Formula & Case & Method & Remark & Result \\
\hline
amorphous InGaZnO4 quenched at 270 K/ps & In atom (bonded to 5 O; to 6 O without the defect; 2.09 Å from the defect) at an O vacancy holding one H (charge +1; as H on metal; the missing O was bonded to 2 In and 1 Ga; nearest metals Ga at 1.9 Å, In at 2.1 Å, In at 2.5 Å, Ga at 3.5 Å and In at 3.5 Å) & r2SCAN & such values missed their lab check, which had only other elements; a learned potential made the glass & QCC C_Q for In-115 322 MHz; η (EFG) 0.40 \\
low-cristobalite SiO2 (101) facet terminated by single silanols at 4.9/nm² & surface O atom (bonded to H and Si, and to Hf of the adsorbate; level with the adsorbate-free surface's top heavy atom) beside the adsorbed product of the step O-HfCl3* + NH3 → O-HfCl2(NH2)* + HCl (earlier: HfCl4 binds at O-H and loses Cl as HCl), θ = 0.61 nm⁻² & r2SCAN on r2SCAN+rVV10 geometries & the product may have lower forms & net Bader charge of the oxygen atom in the ground state -1.47 e; atoms-in-molecules (AIM) charge on O with the core vacancy present and its charge counted -0.89 e \\